We ran PBEsol ΔSCF on r²SCAN+rVV10 geometries on a surface Ir atom (bonded to H and 9 Ir; level with the adsorbate-free surface's top heavy atom) beside the adsorbed product of the step Me* → CH2* + H* (earlier: Me is adsorbed alone) on bare Ir(111) slab (coverage 0.98 per nm²) (remark: the product may have lower forms) and found that its Ir 4f7/2 BE (vs. E_F, one-point calibration to experiment) is 60.37 eV and its ΔE_B(Ir 4f7/2) relative to the substrate line is -0.43 eV.